Calculated properties

compound	symmetry	functional	result
Co2AsTe	P-6m2	DFT (r2SCAN)	states at the Fermi level 0.52 per eV per atom
monoclinic Ra₂AcIrO₆	C2/m, no. 12	DFT (r2SCAN)	site moments (Ir) 0.88 μB
rhombohedral HfNb₂Zn₆	R3̄m, no. 166	DFT (r2SCAN)	absorption of a small sphere in water (400 to 700 nm) 15 μm²/μm³; absorption of a small sphere in water (700 to 1350 nm) 4.7 μm²/μm³
hexagonal HfCo₆Ge₆	P6/mmm, no. 191	DFT (r2SCAN)	reflectance (450 nm) 47 %; reflectance (550 nm) 46 %; reflectance (633 nm) 45 %; reflectance (650 nm) 45 %
orthorhombic Sb₂O₃	Pccn, no. 56	DFT (r2SCAN)	mean Bader charge (Sb) 1.94 e; mean Bader charge (O) -1.30 e
rhombohedral Ba₃Pd₇B₂	R3̄m, no. 166	DFT (r2SCAN)	plasma frequency 2.49 eV; rms Fermi velocity 4.17 ×10⁵ m/s; resistivity times mean free path 35.0 ×10⁻¹⁶ Ω m²; lowest plasma frequency 2.19 eV; highest plasma frequency 2.99 eV; resistivity times mean free path along best axis 24.9 ×10⁻¹⁶ Ω m²
Co3Pt7	C2/m	DFT (r2SCAN)	elastic constant (C46) -4.5 GPa
Y4Ru3Pd	P4/mmm	DFT (r2SCAN)	states at the Fermi level per eV per atom of its element (Y 4d) 0.39; states at the Fermi level per eV per atom of its element (Ru 4d) 0.40; states at the Fermi level per eV per atom of its element (Pd 4d) 0.19